{"compound": "hexagonal Al3CoNb2", "space_group": "P63/mmc", "system": "(10-10)-oriented surface, 8.9 Å thick", "method": "PBEsol", "density of states within about 0.2 eV of the Fermi level [states/eV per atom]": 0.616}